Compound; Space group; Theory; Remark; Mixing energy relative to BaTiO3 and SrTiO3 in the R3m structure [meV per atom]
BaSr2Ti3O9; P3m1; LDA; doubtful: it includes the strain energy of another functional's geometry; 5.232